Computed values

V–Lu pair (neutral atoms, isolated), pair energy minus the sum of the isolated-atom energies, lowest state found | scalar-relativistic Hartree-Fock (remark: not checked against measurements) | pair potential V(r) at r = 0.7 Å 625.0 eV | pair potential V(r) at r = 0.8 Å 362.6 eV | pair potential V(r) at r = 0.9 Å 215.1 eV | pair potential V(r) at r = 1 Å 132.6 eV | pair potential V(r) at r = 1.1 Å 85.24 eV | pair potential V(r) at r = 1.2 Å 56.18 eV
an isolated pair of neutral S and Cu atoms, lowest electronic state found, relative to the separate atoms | scalar-relativistic LDA (remark: not checked against measurements) | pair potential V(r) at r = 0.2 Å 8792.6 eV | pair potential V(r) at r = 0.25 Å 5492.1 eV | pair potential V(r) at r = 0.3 Å 3574.2 eV | pair potential V(r) at r = 0.35 Å 2393.5 eV | pair potential V(r) at r = 0.4 Å 1659.9 eV | pair potential V(r) at r = 0.45 Å 1193.7 eV